First-principles data

We ran PBEsol on GaNi₃C in Pm-3m and found that its density of states within about 0.2 eV of the Fermi energy is 0.446 states/eV per atom, its polycrystalline shear modulus in the Voigt-Reuss-Hill approximation is 71.97 GPa, its Hill-averaged Young's modulus is 194.9 GPa, its second-order elastic constant C11 is 399.5 GPa, its second-order elastic constant C12 is 134.2 GPa and its second-order elastic constant C44 is 46.59 GPa. When Re₂TaAl₅Ti in Cm (on the lattice of TiAl5TaMn2) is calculated with optPBE-vdW, the density of states within about 0.2 eV of the Fermi energy is 0.503 states/eV per atom. We ran r2SCAN on Zn₄PbTe₅ in I4/mmm and found that its density of states within about 0.2 eV of the Fermi energy is 0.340 states/eV per atom. When Au₃AgGe in C2/c (on the lattice of AgAu3Sn) is calculated with r2SCAN, the density of states within about 0.2 eV of the Fermi energy is 0.273 states/eV per atom. We ran r2SCAN on Ge₃Se₄ in C2/m (-1.6% biaxial strain in the (010) plane) and found that its density of states within about 0.2 eV of the Fermi energy is 0.344 states/eV per atom, its E(ε) − E(0) is 3.785 meV atom⁻¹ and its mean in-plane normal stress in the tension-positive convention is -1.558 GPa. When CoAu3 in I4/mmm is calculated with PBEsol (remark: not the ground state), the density of states within about 0.2 eV of the Fermi energy is 1.255 states/eV per atom, the mean carrier speed at the Fermi energy is 2.384 10⁵ m/s, the spin polarization P close to the Fermi level is -75.89 %, the largest single-site spin moment (m_max) is 1.768 Bohr magnetons, the E_MCA (positive: easy axis, negative: easy plane) is 0.057 meV atom⁻¹ and the MAE per unit volume (positive for easy-axis anisotropy) is 0.585 MJ/m³. When Ag₈Fe in I4/mmm is calculated with PBEsol, the density of states within about 0.2 eV of the Fermi energy is 0.710 states/eV per atom, the spin polarization P close to the Fermi level is -64.76 % and the largest single-site spin moment (m_max) is 2.971 Bohr magnetons. When CdV in P2₁/m is calculated with r2SCAN (remark: doubtful), the density of states within about 0.2 eV of the Fermi energy is 0.684 states/eV per atom and the mean carrier speed at the Fermi energy is 3.649 10⁵ m/s. When Mg2AlSi2 in Immm is calculated with PBEsol, the density of states within about 0.2 eV of the Fermi energy is 0.352 states/eV per atom, the polycrystalline shear modulus in the Voigt-Reuss-Hill approximation is 26.76 GPa, the Hill-averaged Young's modulus is 71.15 GPa, the Poisson's ratio (Hill) is 0.329, the isotropic aggregate VP is 6.558 km/s and the polycrystalline shear wave velocity is 3.309 km/s. We ran r2SCAN on RuN2 in Pnnm and found that its density of states within about 0.2 eV of the Fermi energy is 0.366 states/eV per atom. We ran LAK on rock-salt InAs in Fm-3m (at 1 GPa) and found that its density of states within about 0.2 eV of the Fermi energy is 0.556 states/eV per atom and its mean carrier speed at the Fermi energy is 7.381 10⁵ m/s. When GaMo₂C MAX phase is calculated with PBEsol, the density of states within about 0.2 eV of the Fermi energy is 0.559 states/eV per atom. When LuLa₃Te₂SeS in Pm is calculated with r2SCAN, the density of states within about 0.2 eV of the Fermi energy is 0.357 states/eV per atom. When BiY₂C₂ in I4/mmm (on the lattice of Y2BiO2) is calculated with PBEsol, the density of states within about 0.2 eV of the Fermi energy is 0.753 states/eV per atom. We ran r2SCAN on InFe₂Y₂ in Cmmm (+1.6% biaxial strain in the (010) plane, other dimensions held) and found that its density of states within about 0.2 eV of the Fermi energy is 0.807 states/eV per atom, its E(ε) − E(0) is 6.495 meV atom⁻¹ and its mean in-plane normal stress in the tension-positive convention is 3.043 GPa. When Sc2Mn2Ga2C in C2/m is calculated with r2SCAN, the density of states within about 0.2 eV of the Fermi energy is 0.470 states/eV per atom. We ran PBEsol on CaBe2Ge2-type Ir₂YSi₂ (-1.2% uniaxial strain along [001]) and found that its density of states within about 0.2 eV of the Fermi energy is 0.484 states/eV per atom, its E(ε) − E(0) is 1.408 meV atom⁻¹ and its longitudinal stress in uniaxial tension (+) or compression (−) is -2.281 GPa. We ran r2SCAN on FeLuC₂ in P4/nmm and found that its density of states within about 0.2 eV of the Fermi energy is 0.417 states/eV per atom, its spin polarization P close to the Fermi level is -24.72 % and its largest single-site spin moment (m_max) is 2.200 Bohr magnetons. When a sheet of MgC12 is calculated with r2SCAN, the density of states within about 0.2 eV of the Fermi energy is 0.135 states/eV per atom. We ran AM05 on Sn₄Co in P4/nbm (+1% biaxial strain in the (001) plane) (remark: doubtful) and found that its density of states within about 0.2 eV of the Fermi energy is 0.431 states/eV per atom and its E(ε) − E(0) is 2.565 meV atom⁻¹. We ran PBEsol on Tl₂TaTi₃C₂ in P3m1 and found that its density of states within about 0.2 eV of the Fermi energy is 0.374 states/eV per atom. We ran PBEsol on ScCuPb in P-62m and found that its density of states within about 0.2 eV of the Fermi energy is 0.209 states/eV per atom. We ran BLYP on AuMgP in P6₃/mmc and found that its density of states within about 0.2 eV of the Fermi energy is 0.196 states/eV per atom. When La₂Sb in I4/mmm is calculated with PBEsol+SOC, the density of states within about 0.2 eV of the Fermi energy is 1.407 states/eV per atom.